Computed values

We ran LAK on r2SCAN geometries on Si₃Ge (P-4m2 phase) in which phosphorus substitutes for 1.04% of the silicon (3.8×10²⁰ P atoms per cubic centimeter) (ordered alloy, periodic charge-neutral dopants, site bordering 4 Si, lattice of the undoped alloy from r2SCAN, site point group -42m, no spin-orbit coupling) (remark: not checked against measurements; another form is close in energy, and other methods may prefer it) and found that its shift of the valence band maximum on doping, referenced to the host atomic cores is -0.025 eV, its valence-band-edge spectral weight after doping is 99 %, its fraction of the valence band edge state on phosphorus is 0.5 %, its host-core-aligned shift of the conduction band minimum (CBM) with doping is -0.024 eV, its retained spectral weight at the conduction band minimum (CBM) is 99 % and its atom-projected weight of P at the conduction band edge E_C is 0.7 %.

We ran HSE06 on r2SCAN geometries on In2O3 (Ia-3) with Mo on 3.12% of the In sites (9.5×10²⁰ cm⁻³) (periodic array of neutral dopants, site beside 6 O, at the undoped r2SCAN lattice, site symmetry -3, no spin-orbit coupling) (remark: not checked against measurements; another form is close in energy, and other methods may prefer it) and found that its shift of the valence band maximum on doping, referenced to the host atomic cores is -0.022 eV, its valence-band-edge spectral weight after doping is 92 %, its fraction of the valence band edge state on molybdenum is 0.2 %, its minority-spin VBM minus majority-spin VBM is 0.016 eV, its host-core-aligned shift of the conduction band minimum (CBM) with doping is 0.114 eV and its retained spectral weight at the conduction band minimum (CBM) is 84 %.